trigonal Nb5Mo4 [No. 164]; PBEsol; Θ_D (elastic) 388.0 K